crystal & space group & functional & remark & enthalpy of formation [eV per atom] \\
\hline
La2RhCuSb4 & P-4m2 & PBE & doubtful: it includes the strain energy of another functional's geometry & -0.74 \\
BeCu4O6 & R-3m & SevenNet-l3i5 (machine-learned potential) & - & -0.75 \\
LaPd2Al3 & P6/mmm & PBEsol & - & -0.85 \\
Ag2In2IClBr2 & P4mm & LDA & - & -0.56 \\
SbNbO4 & P21/c & LDA & doubtful: it includes the strain energy of another functional's geometry & -2.36 \\
CsLaO2 & P4mm & LDA & - & -2.56 \\
GaAlNP & P3m1 & PBE & - & -0.42 \\
ZnBa2Ca2Pd3O8 & P4/mmm & PBE & doubtful: it includes the strain energy of another functional's geometry & -1.62 \\
HgMnS2 & R3m & PBEsol & not the ground state & -0.28 \\
Cu2Al5 & P63/mmc & SevenNet-l3i5 (machine-learned potential) & - & -0.11 \\
BaSrHf2O6 & Imm2 & LDA & doubtful: it includes the strain energy of another functional's geometry & -3.70 \\
CaZrCo4Si4 & C2/m & PW91 & doubtful: it includes the strain energy of another functional's geometry & -0.67 \\